When NbPd$_3$Zn$_2$ [P4/mmm, #123] is calculated with HSE06 (remark: doubtful: it includes the strain energy of another functional's geometry), the formation energy is -0.61 eV/atom.
We ran TPSS on SrSnO$_3$ [R$\bar{3}$c, #167] and found that its formation energy is -2.31 eV/atom.
When ZrTiVS6 [Cm] is calculated with r2SCAN+D3(BJ), the formation energy is -1.47 eV/atom.
When Ta$_6$RuCo [Pm$\bar{3}$, #200] is calculated with r2SCAN+rVV10, the formation energy is -0.16 eV/atom.
When InTa3B8 [P6/mmm] is calculated with HSE06, the formation energy is -0.45 eV/atom.
We ran PBEsol on Ga$_3$AlBSb$_5$ [Imm2, #44] and found that its formation energy is 0.08 eV/atom.
When Cu$_2$Ag [P$\bar{3}$m1, #164] is calculated with r2SCAN, the formation energy is 0.15 eV/atom.
We ran HSE06 on Al4PAsSb2 [P-4m2] and found that its formation energy is -0.43 eV/atom.
When PbSiC$_3$ [R$\bar{3}$m, #166] is calculated with optB88-vdW (remark: doubtful: it includes the strain energy of another functional's geometry), the formation energy is 0.97 eV/atom.
We ran TM on Sb2Te5 [Fdd2] and found that its formation energy is 0.04 eV/atom.
When Cs$_2$Li$_2$Cd$_2$Se$_3$S [C2, #5] is calculated with PBEsol, the formation energy is -1.07 eV/atom.
When Al$_4$NP$_2$As [Pmm2, #25] is calculated with TM, the formation energy is -0.53 eV/atom.
When NbPt$_2$S$_6$ [C2/m, #12] is calculated with HSE06 (remark: doubtful: it includes the strain energy of another functional's geometry), the formation energy is -0.57 eV/atom.
We ran r2SCAN on Sc$_4$Ru$_3$Ir [Im$\bar{3}$m, #229] and found that its formation energy is -0.74 eV/atom.
We ran BEEF-vdW on SrGeSO6 [P312] and found that its formation energy is -1.67 eV/atom.
When Mo$_2$AuC [P6$_3$/mmc, #194] is calculated with PBEsol, the formation energy is -0.03 eV/atom.
When Ti$_2$Al$_3$ [P4/m, #83] is calculated with HSE06, the formation energy is -0.47 eV/atom.
We ran rSCAN on ScSe [P-6m2] and found that its formation energy is -1.74 eV/atom.
We ran PBEsol on BeZn$_5$S$_6$ [P3m1, #156] and found that its formation energy is -0.85 eV/atom.
We ran r2SCAN on Cu$_3$BiS$_4$ [P$\bar{4}$3m, #215] and found that its formation energy is -0.30 eV/atom.
When MgRhCuZn [Pmmm, #47] is calculated with r2SCAN, the formation energy is -0.35 eV/atom.
We ran PBEsol on Zn$_3$AsI$_3$ [Pm, #6] and found that its formation energy is -0.53 eV/atom.
When Pb$_3$ZnS$_3$Te [Pm, #6] is calculated with HSE06, the formation energy is -0.49 eV/atom.
When GePb$_3$C$_3$Sn [Cm, #8] is calculated with HSE06, the formation energy is 1.18 eV/atom.
When CdAlPSe [R3m, #160] is calculated with r2SCAN, the formation energy is -0.69 eV/atom.
We ran SOGGA11 on In$_6$AlN$_7$ [I$\bar{4}$m2, #119] (remark: doubtful: it includes the strain energy of another functional's geometry) and found that its formation energy is 0.08 eV/atom.
When Na$_4$Pt$_2$S$_2$TeSe [Cm, #8] is calculated with PBEsol, the formation energy is -0.77 eV/atom.
We ran LAK on YNiC$_2$ [Amm2, #38] (remark: doubtful: it includes the strain energy of another functional's geometry) and found that its formation energy is -0.39 eV/atom.
When CoRuPd$_4$Al$_6$ [I4/mmm, #139] is calculated with PBEsol, the formation energy is -0.82 eV/atom.
When TaNiGa [P-6m2] is calculated with r2SCAN+rVV10 (remark: doubtful: it includes the strain energy of another functional's geometry), the formation energy is -0.33 eV/atom.
When WTa$_5$C$_6$ [C222, #21] is calculated with PET-OMat-S (machine-learned potential), the formation energy is -0.01 eV/atom.
We ran HSE06 on ZnHg$_3$SSe$_2$Te [Pmm2, #25] and found that its formation energy is -0.40 eV/atom.